Calculated properties

LAK ΔSCF on r2SCAN geometries predicts that an added Al atom (bonded to 4 O at 1.77 to 1.82 Å; 2.8 Å into the monoclinic HfO2(001) from the electrode's outer plane) at Al on Hf's site (2.8 Å into the monoclinic HfO2(001) from the electrode's outer plane) in a stack of metal-insulator-metal stack (monoclinic HfO2(001), Ti3AlC(001) electrodes) (remark: atoms' shifts narrowly missed their lab check; one small model of the interface; the stack's own moments are left out) has an Al 2p BE (vs. E_F, calibrated to one measured line) of 75.32 eV.
r2SCAN ΔSCF gives an Al atom (bonded to 6 O at 1.87 to 2.19 Å; 3.9 Å into the amorphous Al2O3 from the electrode's outer plane) in a stack of TiN(001)/a-Al2O3/TiN(001) stack (remark: atoms' shifts narrowly missed their lab check; one small model of the interface; the stack has a lower, rebuilt form; the oxide's binding energies are probably too high) an Al 2p BE (vs. E_F, calibrated to one measured line) of 76.19 eV.
LAK ΔSCF on r2SCAN geometries gives an Al atom (bonded to 5 O at 1.80 to 1.93 Å; 3.0 Å into the amorphous Al2O3 from the electrode's outer plane) in a stack of amorphous Al2O3 between W(110) electrodes with 6.2 more O per nm² (remark: atoms' shifts narrowly missed their lab check; one small model of the interface; the stack has a lower, rebuilt form; the oxide's binding energies are probably too high) an Al 2p BE (vs. E_F, calibrated to one measured line) of 75.01 eV.